First-principles data

LaY7O12 (space group C2/c), La and Y on each other's sites, charge: 0 / r²SCAN / antisite pair formation energy (nearby sites) -0.04 eV
GeV4Se8 (space group I-4m2, No. 119), germanium–vanadium anti-site defect pair, charge: 0 / r²SCAN / antisite pair formation energy (nearby sites) 1.09 eV
Ta3Zn3N (space group Fd-3m, No. 227), Ta–Zn exchange defect, charge: 0 / r²SCAN / antisite pair formation energy (nearby sites) 2.78 eV
Ga7BN8 (space group Cm, No. 8), B–Ga exchange defect, charge: 0 / r²SCAN / antisite pair formation energy (nearby sites) -1.28 eV
Y4Fe3B6 (space group C2/m), Fe and Y on each other's sites, charge: 0 / r²SCAN / antisite pair formation energy (nearby sites) 1.51 eV
CrP (space group Pnma, No. 62), Cr–P exchange defect, charge: 0 / r²SCAN / antisite pair formation energy (nearby sites) 4.59 eV
Sc2C (space group P-3m1, No. 164), C–Sc exchange defect, charge: 0 / r²SCAN (remark: ends as another defect, in which an exchanged atom lies far from the site that it was given) / antisite pair formation energy (nearby sites) 8.94 eV
Ti2InC (space group P63/mmc), In and Ti on each other's sites, charge: 0 / r²SCAN / antisite pair formation energy (nearby sites) 4.70 eV
cubic perovskite SrNbO3 (space group Pm-3m, No. 221), Nb–Sr exchange defect, charge: 0 / r²SCAN (remark: ends as another defect, in which an exchanged atom lies far from the site that it was given) / antisite pair formation energy (nearby sites) 5.12 eV
Ca2AuN (space group Cmcm, No. 63), Au–Ca exchange defect, charge: 0 / r²SCAN / antisite pair formation energy (nearby sites) 2.79 eV
WSeS (space group P-3m1, No. 164), S–Se exchange defect, charge: 0 / r2SCAN+rVV10 / antisite pair formation energy (nearby sites) -0.13 eV
ZnNiCr4S8 (space group F-43m, No. 216), Ni–Zn exchange defect, charge: 0 / r²SCAN / antisite pair formation energy (nearby sites) -0.01 eV
Zr5AlPb2 (space group I4/mcm, No. 140), Al–Pb exchange defect, charge: 0 / r²SCAN / antisite pair formation energy (nearby sites) 0.61 eV
RbKS (space group Pnma, No. 62), K–Rb exchange defect, charge: 0 / r2SCAN+rVV10 / antisite pair formation energy (nearby sites) 0.20 eV
TiVN2 (space group P4/mmm, No. 123), titanium–vanadium anti-site defect pair, charge: 0 / r²SCAN / antisite pair formation energy (nearby sites) 0.19 eV
4H-ZnS (space group P63mc), S and Zn on each other's sites, charge: 0 / r²SCAN / antisite pair formation energy (nearby sites) 7.55 eV
D019 Mn3Ga (space group P63/mmc, No. 194), Ga–Mn exchange defect, charge: 0 / r²SCAN / antisite pair formation energy (nearby sites) 0.54 eV
PbNb3S6 (space group P63/mcm, No. 193), Nb–Pb exchange defect, charge: 0 / r²SCAN / antisite pair formation energy (nearby sites) 5.75 eV
WMoO6 (space group Amm2), Mo and W on each other's sites, charge: 0 / r²SCAN / antisite pair formation energy (nearby sites) 0.06 eV
Ag3In(PO4)2 (space group C2/m, No. 12), Ag–In exchange defect, charge: 0 / r²SCAN (remark: Another defect let the crystal relax to a form that is 3 meV per atom lower, so the crystal is unstable at 0 K) / antisite pair formation energy (nearby sites) 1.94 eV
Cs3CeHo2Te6 (space group C2/m), Ce and Ho on each other's sites, charge: 0 / r2SCAN+rVV10 / antisite pair formation energy (nearby sites) 0.01 eV
CaCu2O4 (space group I41/a, No. 88), Ca–Cu exchange defect, charge: 0 / r²SCAN / antisite pair formation energy (nearby sites) 4.27 eV
Gd6WO12 (space group R-3, No. 148), Gd–W exchange defect, charge: 0 / r²SCAN / antisite pair formation energy (nearby sites) 1.95 eV
TiCoAs (space group Pnma, No. 62), Co–Ti exchange defect, charge: 0 / r²SCAN / antisite pair formation energy (nearby sites) 2.87 eV
CrB-type NbB, B–Nb exchange defect, charge: 0 / r²SCAN (remark: ends as another defect, in which an exchanged atom lies far from the site that it was given) / antisite pair formation energy (nearby sites) 9.40 eV
Hf2N (space group P-3m1, No. 164), Hf–N exchange defect, charge: 0 / r²SCAN (remark: ends as another defect, in which an exchanged atom lies far from the site that it was given) / antisite pair formation energy (nearby sites) 10.79 eV
B2 ScCo, Co–Sc exchange defect, charge: 0 / r²SCAN / antisite pair formation energy (nearby sites) 3.01 eV
half-Heusler MgNiBi (space group F-43m, No. 216), Bi–Mg exchange defect, charge: 0 / r²SCAN / antisite pair formation energy (nearby sites) 1.85 eV
MnV2TeO7 (space group P-1), Mn and V on each other's sites, charge: 0 / r2SCAN+U / antisite pair formation energy (nearby sites) 1.00 eV
Ca3Ag8 (space group Im-3m, No. 229), Ag–Ca exchange defect, charge: 0 / r²SCAN / antisite pair formation energy (nearby sites) 0.97 eV
YbBi2 (space group Cmcm, No. 63), Bi–Yb exchange defect, charge: 0 / r2SCAN+rVV10 / antisite pair formation energy (nearby sites) 2.03 eV
Ni3PdSi4 (space group P21/m, No. 11), Ni–Pd exchange defect, charge: 0 / r²SCAN / antisite pair formation energy (nearby sites) 0.09 eV